Computed values

DFT (r2SCAN) predicts that Sb on Ge's site next to Si on Ge's site in rutile GeO2 [P42/mnm] (charge +1, atom: Si with 6 O at 1.76 to 1.85 Å, part of the defect) has a net Bader charge on Si in the ground state of 3.25 e.
RPBE on r2SCAN geometries gives the recoil ejection of CuH from the surface of (111)-oriented copper with 13.7 × 10¹⁴ hydrogen atoms/cm² added to its bare surface (outward-normal kick to the whole CuH group incl. shared ligands, 9 Cu-Cu, 2 Cu-H and 2 H-Cu bonds to the surface, Cu 0.79 Å below the highest atom, 0.66 nm² cell, 0 K) (remark: the same calculation in r2SCAN missed its lab check on differences between elements' cohesive energies) an unrelaxed removal energy of neutral CuH (all atoms fixed) of 3.78 eV.
RPBE ΔSCF on r2SCAN+rVV10 geometries gives a C atom (in CO; bonded to O, and to 4 W of the surface) of the adsorbed product of the step CCTBA → CO* + C11H10Co2O5* (CCTBA dissociates at its Co-C bond) on clean W(110) (adsorbed at a surface density of 0.88 × 10¹⁴ per cm²) (remark: not checked against measurements; the product may have lower forms) a core-level C 1s binding-energy shift (relative to C bonded to O and Co in gaseous CCTBA, a mean over 6 such atoms, after adding the adsorbate-free surface's work function) of -3.51 eV.
r2SCAN+rVV10//rev-vdW-DF2 predicts that the sublimation Ce2(OtBu)8(s) → Ce2(OtBu)8(g) (molecular crystal, space group P21/c, 2 formula units per primitive cell) (remark: the same calculation in rev-vdW-DF2 missed its lab check on differences between like compounds) has a sublimation energy at 0 K without ZPE of 169.4 kJ/mol and a ΔH_subl at T = 298 K of 166.8 kJ/mol.
DFT (r2SCAN) gives an In atom (bonded to 6 O; 3.64 Å from the defect) at an O vacancy holding two H (charge 0; as two H on metals; the missing O was bonded to 2 In and 2 Ga; nearest metals Ga at 2.0 Å, Ga at 2.0 Å, In at 2.6 Å, In at 2.6 Å and Ga at 3.5 Å) in amorphous In-Ga oxide (In:Ga = 2:1) (remark: not checked against measurements; a learned potential made the glass; with the core hole its sign may differ) an initial-state In 1s core-level binding energy shift relative to the In average in the defect-free film of -0.29 eV and an In 1s binding energy shift in the initial-state approximation, relative to the same atom without the defect of -0.06 eV.
binary-encounter-Bethe (BEB) theory on G0W0 levels//ωB97X-D3(BJ) predicts that gaseous FeF2 (name: iron difluoride) (remark: not checked against measurements) has a k_ion (Maxwellian electrons, k_BT = 2 eV) of 4.1e-17 m³/s, a k_ion (Maxwellian electrons, k_BT = 3 eV) of 5e-16 m³/s, a k_ion (Maxwellian electrons, k_BT = 5 eV) of 4.5e-15 m³/s and a k_ion (Maxwellian electrons, k_BT = 10 eV) of 2.9e-14 m³/s.
DFT (r2SCAN) predicts that a near-interface Si DB (three Si back bonds) with extra H in HfSiO₄/Si(001) (0.6 Å deep in Si, interface 2, bottom Si(001)/HfSiO₄ interface) (remark: one site in one model; this method missed its lab check) has a Si–H interatomic distance, q = 0 of 1.489 angstrom, a harmonic Si-H stretching-mode wavenumber (q = 0) of 2184 1/cm, an anharmonic Si-H stretch wavenumber, charge state 0 of 2116 1/cm, a harmonic Si-D stretch wavenumber at charge state 0 of 1571 1/cm and an anharmonic ν(Si-D), q = 0 of 1536 1/cm.
optB88-vdW on rev-vdW-DF2 geometries gives an ordered monolayer of C6H6O (R-OH → RO* + ½ H2, R = phenyl) on adsorbate-free RuAl(110) (remark: not checked against measurements; r2SCAN+rVV10's magnetism here may be an artefact; a small difference, which magnifies errors; at one density or more, a ring has leant over, and binds through its carbons) a reaction energy per additional molecule as coverage goes from 3.19 to 3.99 nm⁻² (negative if favourable) of -1.0 eV.
PBEsol on HSE06 geometries gives the F_O–Ta_Hf pair in HfZrO₄ (hafnium zirconate) [Pc] (polar orthorhombic phase, Hf and Zr in alternate (001) planes, charge -1, spin 1/2, on the O site with 2 Hf and 2 Zr at a mean 2.19 Å, about C1 symmetry, nucleus: Zr with 7 O at 2.04 to 2.31 Å, 3.17 Å from the atom with the most spin) (remark: hardly checked against measurements for such a metal; this charge is never the stable one; the isotropic part lacks core polarization) a ⁹¹Zr anisotropic hyperfine coupling constant b (A∥ = a + 2b) of -5.65 MHz.
r2SCAN+rVV10 predicts that the band of the O-H stretch of hydrogen-bonded OH bonded to two Zn (one mode per cell) at the reacting site before the step O-H* + O-AlCl2* → (O)2AlCl* + HCl (earlier: AlCl3 monomer binds at O-H and loses Cl as HCl) on amorphous InGaZnO₄ surface with 6.9 OH groups per nm² (supercell cross-section 1.2 nm²) (remark: not checked against measurements; one small patch, and a learned potential made the glass; other bonds also changed, which the equation doesn't show) has an integrated IR absorption intensity per cell, polarised along the surface normal of 22 km/mol.
PBEsol on HSE06 geometries predicts that Fe on Ga's site next to Ge on Ga's site in wurtzite GaN [P63mc] (charge 0, spin 2, about C1 symmetry, nucleus: Ge with 4 N at 1.83 to 1.89 Å, part of the defect, 3.22 Å from the atom with the most spin) (remark: the isotropic part lacks core polarization) has an isotropic ⁷³Ge hyperfine constant of 2.10 MHz and a ⁷³Ge anisotropic hf coupling A_aniso (A∥ = A_iso + 2A_aniso) of -0.07 MHz.
hybrid DFT (HSE06) predicts that oxygen vacancy with 2 incorporated fluorine atoms near the interface of amorphous Hf₀.₅Zr₀.₅O₂ on amorphous SiO₂ (in the amorphous Hf₀.₅Zr₀.₅O₂, 1.2 Å away from interface 1) (remark: one site in one model; a nearby site is lower; a lower state of another sort isn't counted; a lower structure may be missing; includes a wider rearrangement of the stack; not checked against measurements) has an energy required to remove 2 F as free atoms, with E_F at the VBM of amorphous Hf₀.₅Zr₀.₅O₂ of 4.09 eV and an E_B (positive = exothermic binding) from 2 atomic F, midgap E_F in a-Hf₀.₅Zr₀.₅O₂ of 9.40 eV.
DFT (r2SCAN) predicts that an O atom (bonded to 1 Ga and 3 Zn; 3.21 Å from the defect) at an O vacancy holding one H (charge +1; as H on metal; the missing O was bonded to 1 Ga and 3 Zn; nearest metals Zn at 1.9 Å, Ga at 2.0 Å, Zn at 2.0 Å, Zn at 2.4 Å and Zn at 3.1 Å) in amorphous oxide of Ga and Zn in the atomic ratio 1:5 (remark: not checked against measurements; a learned potential made the glass; without the cell's charged background, about 0.2 eV higher per unit of positive charge; with the core hole its sign may differ) has an initial-state O 1s core-level binding energy shift relative to the O average in the defect-free film of -0.21 eV and an O 1s binding energy shift in the initial-state approximation, relative to the same atom without the defect of -0.67 eV.
DD-r2SCAN gives the Zr_Si–Oᵢ pair in low quartz (silicon dioxide) (M_tot = 1 μ_B at q = -1, M_tot = 0 μ_B at q = -2, metastable state at q = -1) (remark: such values missed their lab check) an emission linewidth at 0 K for electron capture by the -1 charge state of 0.75 eV and an emission bandwidth at 0 K for hole capture by a center of charge -2 of 0.73 eV.
PBE0-D3(BJ)/SMD//B3LYP-D4 with no outer waters predicts that the aqueous conversion of [Te(PO4)(OH)5]²⁻ (octahedral, singlet, ligand bound by 1 phosphoryl O) to [TeO(HPO4)(OH)4]²⁻ (octahedral, singlet, ligand bound by 1 phosphoryl O, protonated at phosphoryl O) (balanced by liquid water; ligand, in any protonation state: phosphate) (remark: not checked against measurements) has a ΔG°(25 °C) of -6.4 kJ/mol.
RPBE//rev-vdW-DF2 predicts that H₂(ads) → 2 H(ads) on Al-terminated Al₃Ta(110), Cl precoverage 8.6 nm⁻² (cell cross-section 1.4 nm^2) (remark: the layer has a lower arrangement that the search missed; the surface itself rearranges; may include a further rebuilding of the surface; the saddle is mainly another motion than the bond's breaking; it binds differently on the clean surface) has a difference in gas-referenced transition-state energy between the covered and clean surfaces (covered − clean) of -0.11 eV.
r2SCAN-D4/SMD//B3LYP-D4 gives HF₂⁻-induced splitting of SiH₂(OH)-Ge(SiH₃)₃ (SiGe model cluster) at its Si–Ge bond under aqueous conditions (3 added explicit waters, c(etchant) = 1 mol/L, along the associative path) (remark: this method missed its lab check; no saddle was found, so a constrained structure stands in for it) a relative Gibbs energy of TS1 (Si-F formation, 25 °C, separated reactants taken as zero) of 41.0 kJ/mol.
optB88-vdW//rev-vdW-DF2 gives SiH₂I(ads) → SiHI(ads) + H(ads) on CoSi₂(110) with mixed Co/Si termination (remark: the same calculation in rev-vdW-DF2 missed its lab check) a forward activation barrier from the adsorbed reactant of 0.19 eV.
RPBE on r2SCAN geometries predicts that Sb_Nb in NbN (niobium mononitride) [P-6m2] (remark: not checked against measurements) has a solution energy of Sb relative to bulk Sb and bulk Nb of 5.29 eV.
harmonic transition-state theory on rev-vdW-DF2 predicts that the elementary reaction MoCl₄(ads) + SiH₃(ads) → MoCl₃(ads) + SiH₃Cl(ads) on Mo/Si-terminated tetr-MoSi₂(110) (remark: this method missed its lab check on barriers) has a log10 of the forward rate coefficient in s⁻¹ per surface site at 200 °C, for unit coverages of the reactants of 4.7, a log10 of the forward rate coefficient in s⁻¹ per surface site at 300 °C, for unit coverages of the reactants of 6.2, a log10 of the forward rate coefficient in s⁻¹ per surface site at 400 °C, for unit coverages of the reactants of 7.3 and a log10 of the reverse rate coefficient in s⁻¹ per surface site at 300 °C, for unit coverages of the reacting species of 9.9.
RPBE predicts that hafnium at the (10-12)[1-210] symmetric tilt grain boundary in hcp ruthenium (0.69 nm² per solute atom) (remark: only its sign in r2SCAN was checked against measurements) has a ΔW_sep per solute atom (Rice-Wang), as-cleaved solute site, negative for embrittlement of -0.07 eV.
ωB97M-V/C-PCM//B3LYP-D4 gives the transformation of Hf(OH)₃(OHf(OH)₃) into Hf(OH)₃(NH₂) and Hf(OH)₄ by reaction with NH₃ under aqueous conditions (1 molar in pure water, molecules treated as undissociated, explicit solvent omitted) (remark: checked against only a few measurements) a free energy of reaction ΔG_r (T = 25 °C) of 71.3 kJ/mol.
r2SCAN ΔSCF on r2SCAN+rVV10 geometries gives an Al atom (in CH3AlCl; bonded to C and Cl, and to Br of the surface) of reacted AlMe2Cl (split into CH3AlBrCl (with Br from the slab, with no bond to the surface) and CH3 (on Si)) on silicon (100) surface in the 2×1 reconstruction with one bromine atom bonded to each dimer atom (adsorbed at a surface density of 0.85 × 10¹⁴ per cm²) (remark: not checked against measurements; other products may be lower) a ΔBE(Al 2p3/2) vs. Al bonded to 2 C and Cl in AlMe2Cl(g) of -0.89 eV, a ΔE_IS(Al 2p3/2) vs. Al bonded to 2 C and Cl in gaseous AlMe2Cl of 0.72 eV and an Al 2p3/2 core-level shift, final-state (screening) term, referenced to Al bound to 2 C and Cl in gaseous Al(CH3)2Cl of -1.61 eV.
DFT (r2SCAN) gives the tetragonal (P42/nmc) phase of Hf₀.₅Zr₀.₅O₂ doped with Ag on 6.25% of cation sites, with 4.69% of the O sites vacant for charge compensation (0 GPa, Hf₁₅Zr₁₅Ag₂O₆₁ quasirandom supercell, single configuration) (remark: not checked against measurements; the tetragonal cell is distorted, and is tetragonal only on average) an average high-frequency dielectric constant ε_∞ of 4.83.